Compound; Case; Functional; Remark; Thermochemical threshold energy at 0 K [eV]
the gas-phase dissociative electron attachment e⁻ + SnH2(NMe3) → SnH(NMe3)⁻ (as loosely held pieces) + H; -; B2GP-PLYP-D3(BJ)//ωB97X-D3(BJ); not checked against measurements; 2.36
gas-phase dissociative electron attachment e⁻ + Ru(CO)4(CNMe) → Ru(CO)4⁻ + CNMe; CNMe: methyl isocyanide; ωB97M-V//ωB97X-D3(BJ); not checked against measurements; -0.14